Simulation summary

Crystal	Functional	Remark	dTS(F-Si), breaking bond [Å]	Transition-state imaginary-mode wavenumber with immobile slab atoms, sign dropped [cm-1]	net atomic Bader charges summed over the adsorbate in the transition state [e]	ZPE difference between transition state and initial state [eV]
surface decomposition of SiClF* to SiCl* + F* on the Si termination of TiSi₂(111) in the C54 phase	rev-vdW-DF2	-	2.25	161	-0.77	-0.03
SiHF(a) → SiH(a) + F(a) on the Si-terminated (112) face of the tetragonal polymorph of MoSi₂	rev-vdW-DF2	the surface itself rearranges	1.75	70	-0.28	-0.02